Calculated properties

AuBi2Te (space group R-3m, no. 166) was studied in DFT-PBEsol (remark: doubtful: it relaxed to a cell whose proportions differ from the given one's by over 8%), where its density of states within about 0.2 eV of the Fermi level equals 0.520 states/eV per atom, its mean Fermi velocity equals 10.93 10⁵ m/s, its shear modulus (Hill average) equals 14.60 GPa, its Young's modulus (Hill average) equals 40.78 GPa, its elastic constant C11 equals 82.74 GPa and its elastic constant C12 equals 44.72 GPa.
Sc4Zn3Al (space group R-3m) was studied in DFT-PBEsol, where its density of states within about 0.2 eV of the Fermi level equals 0.795 states/eV per atom, its shear modulus (Hill average) equals 49.12 GPa, its Young's modulus (Hill average) equals 123.1 GPa, its elastic constant C11 equals 169.1 GPa, its elastic constant C12 equals 50.02 GPa and its elastic constant C13 equals 29.40 GPa.
The (0001) surface of Sc3Rh2 (space group P-3m1) (5.5 Å film) was studied in OFR2, where its density of states within about 0.2 eV of the Fermi level equals 0.700 states/eV per atom.
The (110) face of CaHf4Zn5 (space group P4/mmm, no. 123) (slab thickness = 4.7 Å) was studied in DFT-r2SCAN, where its density of states within about 0.2 eV of the Fermi level equals 1.023 states/eV per atom.
The (100) face of MgGa2Al2 (space group I4/mmm, no. 139) (slab thickness = 8.2 Å) was studied in PBEsol+D3(BJ) (remark: doubtful), where its density of states within about 0.2 eV of the Fermi level equals 0.373 states/eV per atom.
Within DFT-PBEsol, the (010) face of Ba3Pd2Ga2 (space group Immm, no. 71) (slab thickness = 9.8 Å) is found to have a density of states within about 0.2 eV of the Fermi level of 0.715 states/eV per atom.
Within optB88-vdW, the (001) face of Y2Al (space group Pnma, no. 62) (slab thickness = 9.4 Å) is found to have a density of states within about 0.2 eV of the Fermi level of 1.176 states/eV per atom.
The (100) face of V7Ge (space group I4/mmm, no. 139) (slab thickness = 6.3 Å) was studied in DFT-r2SCAN, where its density of states within about 0.2 eV of the Fermi level equals 1.510 states/eV per atom.
Within DFT-PBEsol, the (010) face of Ta2Au (space group Fmmm, no. 69) (slab thickness = 10.6 Å) is found to have a density of states within about 0.2 eV of the Fermi level of 0.834 states/eV per atom.
The (100) surface of Rh3GeBi2 (space group Cmc21) (5.8 Å film) was studied in DFT-HSE06, where its density of states within about 0.2 eV of the Fermi level equals 0.504 states/eV per atom.
A (11-20) film of Ni2CuIn2 (about 8 Å thick (on the ordered crystal's own axes), with Sn for the outermost In) was studied in DFT-r2SCAN, where its density of states within about 0.2 eV of the Fermi level equals 0.633 states/eV per atom.
The (110) surface of Zr2Ni2GeSb (space group I-42d) (8.4 Å film) was studied in DFT-PBEsol, where its density of states within about 0.2 eV of the Fermi level equals 0.657 states/eV per atom.
Within DFT-HSE06, the (110) face of MgIrCoAl (space group F-43m, no. 216) (slab thickness = 8.4 Å) is found to have a density of states within about 0.2 eV of the Fermi level of 0.261 states/eV per atom, a spin polarisation near the Fermi level of -16.60 % and a largest spin moment on one atom of 1.876 μB.
Within DFT-HSE06, RhAu4 (space group I4/m, no. 87) is found to have a density of states within about 0.2 eV of the Fermi level of 0.348 states/eV per atom.
Within HSE12s, the (001) surface of Rh4Ni (space group I4/mmm) (18.2 Å film) is found to have a density of states within about 0.2 eV of the Fermi level of 0.881 states/eV per atom.
HfNb2N (space group P4/nmm, no. 129) was studied in DFT-HSE06, where its density of states within about 0.2 eV of the Fermi level equals 0.605 states/eV per atom.
Within DFT-PBEsol, a slab cut parallel to the (001) plane of MnNi2 (~11 Å thick ({100} of the parent cubic lattice), outermost Mn replaced by Pd) is found to have a density of states within about 0.2 eV of the Fermi level of 1.426 states/eV per atom, a spin polarisation near the Fermi level of -15.26 % and a largest spin moment on one atom of 2.946 μB.
Within r2SCAN+SOC, the (100) face of AuSn5Sb4 (space group I4/mmm, no. 139) (slab thickness = 6.4 Å) (remark: doubtful) is found to have a density of states within about 0.2 eV of the Fermi level of 0.432 states/eV per atom.
Within DFT-r2SCAN, Lu2SnCl2 (space group P-3m1, no. 164) is found to have a density of states within about 0.2 eV of the Fermi level of 0.155 states/eV per atom.
The (10-10) face of YAlSi (space group P-62m, no. 189) (slab thickness = 6.0 Å) was studied in r2SCAN+SOC, where its density of states within about 0.2 eV of the Fermi level equals 0.356 states/eV per atom.
Within DFT (LDA), Ta2NbSi2 (space group P4/mbm) is found to have a density of states within about 0.2 eV of the Fermi level of 0.626 states/eV per atom.
The (101) surface of Ti5Ga3 (space group I4/mcm) (4.4 Å film) was studied in DFT-PBEsol, where its density of states within about 0.2 eV of the Fermi level equals 1.305 states/eV per atom and its largest spin moment on one atom equals 0.000 μB.
Within DFT-r2SCAN, Nb2V3Mo2 (space group R-3m, no. 166) is found to have a density of states within about 0.2 eV of the Fermi level of 1.171 states/eV per atom.
A slab cut parallel to the (11-20) plane of TiMoC (thickness ≈ 8 Å) was studied in MS-PBEl, where its density of states within about 0.2 eV of the Fermi level equals 0.755 states/eV per atom.